Bi$_{2}$SrO$_{6}$ (space group P-31m), (10-10) facet, outermost layer half a layer of SrO$_{2}$, subsurface Bi, from the bulk band edges by HSE06 -> ionization energy 7.6 eV
MgAlO(PO4) (space group P21/c), (010) surface, ending in O over O and AlO, from the bulk band edges by HSE06 -> ionization energy 9.3 eV
neptunium triiodide (space group Cmcm), (0 4 1) facet, outermost layer I, subsurface I, I, Np and I, from the bulk band edges by HSE06 -> ionization energy 6.4 eV
AgNaF$_{4}$ (space group I4/mcm), (0 0 1) facet, outermost layer half a layer of Ag, subsurface 2 F, from the bulk band edges by r2SCAN -> ionization energy 9.1 eV
OsMg$_{2}$BaH$_{8}$ (space group P4$_{2}$/mmc), (1 0 2) facet, outermost layer half a layer of H, subsurface Mg, from the bulk band edges by r2SCAN -> ionization energy 5.0 eV
rutile magnesium fluoride (space group P4$_{2}$/mnm), (1 0 1) facet, outermost layer F, subsurface Mg, from the bulk band edges by r2SCAN -> ionization energy 9.4 eV
As2SeS2 (space group P21/c), (101) surface, ending in half a plane of As2S2 over AsSeS, from the bulk band edges by HSE06 -> ionization energy 5.9 eV
CsSbSe$_{2}$ (space group P2$_{1}$/c), (1 0 0) facet, outermost layer Sb, subsurface Se, from the bulk band edges by r2SCAN+rVV10 -> ionization energy 4.7 eV
Nb$_{2}$CaO$_{4}$ (space group Pbcm), (0 1 0) facet, outermost layer Ca, subsurface 4 O, from the bulk band edges by HSE06 -> ionization energy 2.0 eV
rock-salt PbSe (space group Fm-3m), (210) surface, ending in half a plane of PbSe over PbSe, from the bulk band edges by r2SCAN+rVV10 -> ionization energy 4.5 eV
In$_{2}$Ba$_{3}$P$_{4}$ (space group C2/c), (1 1 0) facet, outermost layer InP, subsurface Ba, from the bulk band edges by HSE06 -> ionization energy 3.9 eV
VBiCaO$_{5}$ (space group Pbca), (0 1 1) facet, outermost layer O, subsurface CaV, from the bulk band edges by r2SCAN -> ionization energy 6.3 eV
AgBSe2 (space group I-42d), (102) surface, ending in Se over Ag2B2Se2, from the bulk band edges by r2SCAN -> ionization energy 5.5 eV
GaO (space group P41212), (001) surface, ending in Ga over O, from the bulk band edges by r2SCAN -> ionization energy 6.1 eV
AlGaAg$_{2}$Se$_{4}$ (space group I-4), (1 0 2) facet, outermost layer Se, subsurface Ag$_{2}$GaAlSe$_{2}$, from the bulk band edges by HSE06 -> ionization energy 6.2 eV
CaBi2PdO6 (space group R3), (10-14) surface, ending in O over 2 O, from the bulk band edges by r2SCAN -> ionization energy 4.4 eV